Computed values

Y3AgGeS7 (P63, no. 173) by r2SCAN => calculated minimum direct band gap 2.33 eV
MoIr2Zn2 (Cmmm) by r2SCAN => interband part of Im ε(ω) at a photon energy of 3 eV 21, interband part of Im ε(ω) at a photon energy of 5 eV 10
TiRh2Au intermetallic (P4/mmm, no. 123) by r2SCAN => slope of ln(magnetic moment) vs. ln(volume) 8.57, bulk modulus (K) 223 GPa
Sr3Rh2Pd2As4 (strontium rhodium palladium arsenide) (P-3m1, no. 164) by r2SCAN => mean Sr Bader volume 18.9 Å^3, mean Rh Bader volume 21.5 Å^3, mean Pd Bader volume 23.8 Å^3, mean As Bader volume 24.8 Å^3
HgTc2O8 (P-3m1) by r2SCAN+rVV10 => electron effective mass mn* (density of states) 9.6 mₑ, electron effective density of states (Nc) at 300 K 7.5e+20 per cm³, E_CB2 − E_CB1 0.09 eV, valence-band hole effective mass 3.0 mₑ, valence-band density-of-states effective mass 7.2 mₑ, effective density of states in the valence band at 300 K 4.9e+20 per cm³
KSrI2Br (Cmcm) by r2SCAN+rVV10 => nearest-neighbour Sr–Br distance 3.03 Å, nearest-neighbour Sr–I distance 3.27 Å, nearest-neighbour K–Br distance 3.30 Å
La2ZnRhO6 (lanthanum zinc rhodium oxide) (R-3, no. 148) by r2SCAN => saturation magnetisation μ_0M_s 0.094 T, DOS spin polarization at EF -100 %
CsKCaF4 (cesium potassium calcium fluoride) (I4mm, no. 107) by HSE06 => calculated bandgap energy 8.05 eV
Sr3CoRuO6 (C2/c) by r2SCAN+U => Ru quadrupolar coupling magnitude 134 MHz, Ru NQR frequency ν_NQR (highest line) 40.1 MHz
La4AgAl intermetallic (P4/mmm, no. 123) by r2SCAN => elastic shear modulus 20.5 GPa, modulus of elasticity 51.7 GPa, ν 0.26, calculated density 6.07 g/cm3, bulk modulus (K) 35.3 GPa, Ranganathan–Ostoja-Starzewski anisotropy index 1.1
SrIn4Ga2 intermetallic (Cmmm, no. 65) by r2SCAN => ε′(633 nm) -21, imaginary permittivity ε″ at 633 nm 27
Ca4PdAu3 intermetallic (I4/mmm, no. 139) by r2SCAN => DOS at the Fermi level (SOC included) 0.59 per eV per atom
AgPdO(PO4) (P-1, no. 2) by r2SCAN => K/G 2.70, longitudinal speed of sound 5.18 km s⁻¹, transverse wave speed cT 2.58 km s⁻¹, mean sound velocity vm 2.90 km s⁻¹, characteristic Debye temperature Θ 378 K, lower limit of lattice thermal conductivity 1.1 W/m·K
FeAs4 (C2/m) by r2SCAN => mh* (∥ b) 0.098 mₑ, effective mass of holes at 18° to the a-axis 0.57 mₑ, m* of holes at 18° from the normal to (001) 3.1 mₑ
C4H8N2O5 (Pnma, no. 62) by r2SCAN+rVV10 => a-axis electron effective mass 2.5 mₑ, effective mass of electrons along the crystallographic c axis 3.0 mₑ, electron mass parallel to the b-axis 11 mₑ
AgMgIrF6 (silver magnesium iridium fluoride) (P-31c, no. 163) by r2SCAN => electron effective mass mn* (density of states) 0.60 mₑ, electron effective density of states (Nc) at 300 K 1.2e+19 per cm³, E_CB2 − E_CB1 0.42 eV, valence-band hole effective mass 6.8 mₑ, valence-band density-of-states effective mass 11 mₑ, effective density of states in the valence band at 300 K 9.1e+20 per cm³